Simulation summary

Ta2Ru3VN6 (space group P-6m2, No. 187); HISS; calculated band gap 0.00 eV
YCuIn3 (space group Fmm2, No. 42); HSE06; calculated band gap 0.00 eV
NaAlHf2O6 (space group R3, No. 146); HISS+SOC; calculated band gap 7.70 eV
ordered ScAl0.5In0.5 (space group Fm-3m, No. 225), cell parameters taken from Sc2ZnIn; r2SCAN; calculated band gap 0.00 eV
MgZn3SeTe2S (space group Pm); LDA; calculated band gap 0.27 eV
PdCu4In (space group Cmmm, No. 65); vdW-DF2; calculated band gap 0.00 eV
In2AlGaP2Sb2 (space group Cm, No. 8), -0.8% (010) biaxial strain; TPSSh; calculated band gap 1.06 eV
PbHg2ZnTe4 (space group Pmm2); evGW0@r²SCAN; calculated band gap 0.81 eV